Simulation summary

Cu in place of one Ru atom 2.1 Å below the Al/Ru-terminated RuAl(110) surface | RPBE on rescaled rev-vdW-DF2 geometries (remark: the same calculation in rev-vdW-DF2 missed its lab check on pure metals) | substitution energy (Cu taken from solid Cu, Ru returned to solid Ru) 0.19 eV | segregation energy (from the like site 4.2 Å deep, negative if this site is favored) -0.14 eV
amorphous SiO2 with 4.1 OH per nm², reaction OH* + CF3C2H4SH → C3H4F3S* + H2O, 1.45 nm² cell, gas at 10 Pa | transition-state theory on ωB97M-V//r2SCAN+rVV10 (remark: r2SCAN+rVV10 missed its lab check on sticking probabilities; an unconfirmed saddle; one patch of a glass that a learned potential made; the slab has a lower form; with estimated vibrations) | Arrhenius activation energy of the reaction from the adsorbed state (250 °C) 1.58 eV | log10 of the rate constant of the reaction from the adsorbed state in s⁻¹ (250 °C) -3.3 | log10 of the reverse rate constant in s⁻¹ (250 °C) 7.4 | log10 of the reaction probability per collision (250 °C) -13.6
hydroxylated monoclinic ZrO2 (-111) slab, 4.5 bridging OH per nm², 3.0 OH per nm² replaced by Cl, reaction OH(surface) + HCl(g) → Cl(surface) + H2O(g), 1.33 nm² cell | HSE06//r2SCAN+rVV10 (remark: not checked against measurements) | mean reaction energy (from zero up to this coverage) -0.49 eV | mean reaction energy (from 1.5 per nm² up to this coverage) -0.35 eV
gas-phase oxidative addition Ru(PhEt) + H2O → RuH(PhEt)(OH), PhEt: ethylbenzene | PBE0-D3(BJ)//ωB97X-D3(BJ) (ωB97X-V for some structures) (remark: the same calculation in ωB97M-V missed its lab check on activation energies) | activation enthalpy at 298 K (from separated reactants, singlet path) 20.0 kJ/mol
CH3CHO on the mixed cobalt/silicon-terminated CoSi2 (110) surface | rev-vdW-DF2 (remark: this method missed its lab check on binding energies) | harmonic free energy of adsorption at 10 Pa (200 °C) -0.35 eV | harmonic free energy of adsorption at 10 Pa (300 °C) -0.07 eV | harmonic free energy of adsorption at 10 Pa (400 °C) 0.20 eV
bare Cu(111) surface versus a methylated amorphous SiO2 surface used to model SiOCH, with 2.8 Si-CH3 and 1.4 OH per nm², initial uptake of bis(ethylcyclopentadienyl)ruthenium after the inhibitor acetylacetone (enol) (100 Pa; a layer with a one-molecule gap in each cell wherever it stays), precursor at 10 Pa | transition-state theory on optB88-vdW//r2SCAN+rVV10 (no better than guessing on published processes) (remark: r2SCAN+rVV10 missed its lab check on sticking probabilities; first steps on ideal surfaces, not a film's selectivity; one patch of a glass that a learned potential made; the limits are for a further step that takes 1 s or no time; the slab may have a lower form; this approach missed its lab check on selectivity; uptake on Cu(111) may be too high; uptake on SiOCH may be too high) | lower limit of log10 of the uptake rate on Cu(111) over that on SiOCH (150 °C) 9.4 | lower limit of log10 of the uptake rate on Cu(111) over that on SiOCH (250 °C) 9.8 | lower limit of log10 of the uptake rate on Cu(111) over that on SiOCH (350 °C) 7.6 | upper limit of log10 of the uptake rate on Cu(111) over that on SiOCH (150 °C) 18.1 | upper limit of log10 of the uptake rate on Cu(111) over that on SiOCH (250 °C) 13.2 | upper limit of log10 of the uptake rate on Cu(111) over that on SiOCH (350 °C) 10.4
an isolated pair of neutral Li and B atoms, lowest electronic state found, relative to the separate atoms | scalar-relativistic Hartree-Fock (remark: not checked against measurements) | interaction energy (0.25 Å apart) 308.8 eV | interaction energy (0.3 Å apart) 213.7 eV | interaction energy (0.35 Å apart) 151.3 eV | interaction energy (0.4 Å apart) 109.3 eV | interaction energy (0.45 Å apart) 80.52 eV | interaction energy (0.5 Å apart) 60.56 eV
pair of neutral H and Cu atoms in vacuum, lowest electronic state found | scalar-relativistic r2SCAN | highest occupied orbital energy (0.05 Å apart) -6.03 eV | highest occupied orbital energy (0.07 Å apart) -6.00 eV | highest occupied orbital energy (0.1 Å apart) -5.96 eV | highest occupied orbital energy (0.125 Å apart) -5.94 eV | highest occupied orbital energy (0.15 Å apart) -5.93 eV | highest occupied orbital energy (0.2 Å apart) -5.95 eV
amorphous oxide with a metal composition of In:Ga:Zn = 1:3:2, In atom (bonded to 5 O; 3.42 Å from the defect) at an O vacancy (charge 0; the missing O was bonded to 1 In, 1 Ga and 1 Zn; nearest metals Ga at 1.4 Å, Zn at 1.6 Å, In at 2.4 Å, Ga at 3.1 Å and In at 3.4 Å) | DFT (r2SCAN) (remark: not checked against measurements; a learned potential made the glass; with the core hole its sign may differ) | initial-state In 1s binding-energy shift (relative to its element's mean in the defect-free film) 0.26 eV | initial-state In 1s binding-energy shift (relative to the same atom without the defect) -0.04 eV
TaP (I41md, tetragonal), free-standing 1.24 nm diameter [110] nanowire, 36 atoms per repeat, as Ta18P18, 300 K, current along the wire | RPBE on rescaled r2SCAN geometries (remark: not checked against measurements; partly reconstructed from the ideal cut; the k-mesh may miscount a channel) | ballistic conductance (Fermi level shifted by -0.2 eV) 5.14 G₀ | ballistic conductance (Fermi level shifted by -0.1 eV) 4.68 G₀ | ballistic conductance (Fermi level shifted by +0.1 eV) 3.76 G₀ | ballistic conductance (Fermi level shifted by +0.2 eV) 3.90 G₀
(214) twin boundary of C11b-structured MoSi2 | DFT (r2SCAN) (remark: not checked against measurements) | grain boundary energy 2.157 J/m² | excess volume per area 0.28 Å
pair of neutral Mn and Cd atoms in vacuum, lowest electronic state found, spin-unrestricted | scalar-relativistic PBE0 (remark: unlike r2SCAN's) | net number of unpaired spins (1.4 Å apart) 5